Computed values

Formula	Space group	Method	Net magnetic moment [μB per atom]
TiScN₂	P6₃/mmc	DFT (r2SCAN)	0.00